Simulation summary

formula & case & functional & remark & ΔE_B(Nb 3d) relative to Nb_Zr (q = +1) [eV] & initial-state Nb 3d binding-energy shift with respect to the Nb_Zr defect with charge +1 [eV] & final-state contribution to the Nb 3d core-level shift relative to Nb on the Zr site in charge state +1 [eV] \\
\hline
monoclinic ZrO₂ & Nb-H pair (Nb_Zr–Hᵢ), charge 0, atom: Nb with 1 H at 1.71 Å and 7 O at 1.96 to 2.31 Å, part of the defect & r2SCAN ΔSCF & such values missed their lab check, which had only other elements & -1.15 & -1.06 & -0.09 \\